Calculated properties

r2SCAN + Landauer transport gives Ag at the Σ11 [1-10] symmetric tilt grain boundary with (113) boundary plane in fcc Rh (taking the place of rhodium atoms, 1.19 solute atoms per square nanometre) (remark: this method missed its lab check on pure metals' clean boundaries; may not be converged) a specific resistance added to the clean boundary's of 0.047 fΩ m², a specific resistance of 0.242 fΩ m², a mean electron reflection probability of 36.3 % and a Landauer conductance per area of 1.504 ×10¹⁵ S/m².

PBEsol + Landauer transport predicts that P at the fcc Cu Σ13(431)[-111] STGB (taking the place of copper atoms, 1.02 solute atoms per square nanometre) (remark: the same calculation in r2SCAN missed its lab check on pure metals' clean boundaries; may not be converged) has a specific resistance added to the clean boundary's of 0.077 fΩ m², a specific resistance of 0.218 fΩ m², a mean electron reflection probability of 20.1 % and a Landauer conductance per area of 0.9244 ×10¹⁵ S/m².

PBEsol with spin–orbit coupling + Landauer transport predicts that Sn at the Σ7 (321)[-111] symmetric tilt grain boundary in fcc Ir (substituting for Ir, 1.21 solute atoms per nm²) (remark: the same calculation in r2SCAN missed its lab check on pure metals' clean boundaries; may not be converged) has a specific resistance added to the clean boundary's of 0.014 fΩ m², a specific resistance of 0.757 fΩ m², a mean electron reflection probability of 59.2 % and a Landauer conductance per area of 0.7813 ×10¹⁵ S/m².

r2SCAN + Landauer transport gives the hcp Ru (10-13)[1-210] symmetrical tilt grain boundary containing Cl (taking the place of ruthenium atoms, 1.5 solute atoms per square nanometre) (remark: this method missed its lab check on pure metals' clean boundaries; may not be converged) a specific resistance added to the clean boundary's of 0.099 fΩ m², a specific resistance of 0.418 fΩ m², a mean electron reflection probability of 42.4 % and a Landauer conductance per area of 1.015 ×10¹⁵ S/m².

PBEsol with spin–orbit coupling + Landauer transport predicts that the Al-doped Σ5 (310)[001] symmetric tilt grain boundary in bcc W (taking the place of tungsten atoms, 1.26 solute atoms per square nanometre) (remark: the same calculation in r2SCAN missed its lab check on pure metals' clean boundaries; may not be converged) has a specific resistance added to the clean boundary's of 0.2 fΩ m², a specific resistance of 1.44 fΩ m², a mean electron reflection probability of 53.7 % and a Landauer conductance per area of 0.3732 ×10¹⁵ S/m².

PBEsol + Landauer transport predicts that titanium incorporated on the aluminum sublattice at the Σ5 (210) symmetric tilt grain boundary about [001] in CsCl-type NiAl (areal solute density 1.36 atoms/nm²) (remark: the same calculation in r2SCAN missed its lab check on pure metals' clean boundaries; may not be converged) has a specific resistance added to the clean boundary's of 0.084 fΩ m², a specific resistance of 0.866 fΩ m², a mean electron reflection probability of 47.0 % and a Landauer conductance per area of 0.5424 ×10¹⁵ S/m².

LAK + Landauer transport gives silver at the symmetric [001] tilt boundary Σ13 (510) of bcc molybdenum (taking the place of molybdenum atoms, 1.32 solute atoms per square nanometre) (remark: the same calculation in r2SCAN missed its lab check on pure metals' clean boundaries; may not be converged) a specific resistance added to the clean boundary's of 0.226 fΩ m², a specific resistance of 0.851 fΩ m², a mean electron reflection probability of 50.3 % and a Landauer conductance per area of 0.5914 ×10¹⁵ S/m².